Computed values

r²SCAN gives a Zn atom (bonded to 4 O; 2.47 Å from the defect) at interstitial H (charge -1; as a hydroxyl; nearest metals Ga at 2.4 Å, Zn at 2.5 Å, Ga at 2.7 Å, In at 2.9 Å and Zn at 3.0 Å) in amorphous InGaZnO4 of low density (5.53 g/cm³) (remark: not checked against measurements; a learned potential made the glass; metals trap two of the electrons, and in HSE06 such forms are almost never as stable as charge +1; includes a lasting rearrangement of the glass; without the cell's charged background, about 0.2 eV higher per unit of positive charge; with the core hole its sign may differ) an initial-state Zn 1s binding-energy shift (relative to its element's mean in the defect-free film) of -0.42 eV and an initial-state Zn 1s binding-energy shift (relative to the same atom without the defect) of -0.37 eV.